Computed values

Task: estimate the PBEsol result for an individual cobalt adatom on a two-monolayer pseudomorphic titanium film on Ta(110) (remark: functionals disagree on its spin; the added element's arrangement is assumed).
Answer: energy change on exchange with a surface atom -0.466 eV

Q: What does r²SCAN+rVV10 give for a V adatom on Au(111)?
A: The energy change on exchange with a surface atom is -1.045 eV.

Q: What does PBEsol give for an individual cobalt adatom on a two-monolayer pseudomorphic ruthenium film on Cu(111) (remark: the adatom is partly embedded, or the surface buckles under it; probably depends on the cell's size; the added element's arrangement is assumed)?
A: The energy change on exchange with a surface atom is 0.276 eV.

Task: estimate the r²SCAN+rVV10 result for a V adatom on Ir(100).
Answer: energy change on exchange with a surface atom 0.288 eV